First-principles data

Cs2ThSnS4 (P2/m) was studied in HSE06, where its mean bond length between the Cs site and its 6 nearest neighbours equals 3.526 Å.
Ba₂CuZn intermetallic (R3m, no. 160) was studied in PET-OMat-S (machine-learned potential) (remark: doubtful: it includes the strain energy of another functional's geometry), where its formation enthalpy equals -0.13 eV/atom.
Ga2AlAsSeS2 (Cm) was studied in PET-OMAD-S (machine-learned potential), where its formation enthalpy equals -0.62 eV/atom.
NbIrCo (P63/mmc) (at 4 GPa) was studied in r²SCAN+SOC, where its near-Fermi-level density of states (DOS, window half-width ≈ 0.2 eV) equals 0.725 states/eV per atom.
SnPb₄S₂Te₃ (Cm, no. 8) was studied in SevenNet-0 (machine-learned potential), where its wavenumber of the lowest-lying optical phonon at the Brillouin zone centre (negative if imaginary) equals 24.35 cm^-1.
Rb2KTlI4 (P2/m) (+2.4% uniaxial strain along [100], other dimensions held) was studied in rev-vdW-DF2, where its total energy per atom referenced to zero strain equals 1.592 meV per atom and its σ (uniaxial, tension positive) equals 0.441 GPa.
LaFeCoP2 (I-4m2) was studied in GGA-PBEsol, where its formation enthalpy equals -1.11 eV/atom.
Within r²SCAN+D4, Al₂SSe₂ (I4₁md, no. 109) (remark: doubtful: it includes the strain energy of another functional's geometry) is found to have a formation enthalpy of -1.05 eV/atom.